r²SCAN gives Ba3Zn4Sn4 intermetallic in Immm, No. 71 an atomic volume of 29 Å3/atom.